Calculated properties

Task: estimate the r2SCAN ΔSCF on r2SCAN+rVV10 geometries result for a surface O atom (bonded to H and Zn, and to Sn of the adsorbate; donating an H bond to O; 0.6 Å above the adsorbate-free surface's top heavy atom) beside the adsorbed product of the step O-H* + Sn(iPr)(NMe2)3 → O-Sn(iPr)(NMe2)2* + HNMe2 on hydroxyl-terminated wurtzite ZnO(0001) with bridging OH at a surface density of 5.6 nm⁻² (surface coverage 0.92 nm⁻²) (remark: its lab check passed, but had no case like this; the slab has an unscreened polarization field; the product may have lower forms).
Answer: final-state (screening) part of the O 1s shift (relative to the substrate's own line) 0.87 eV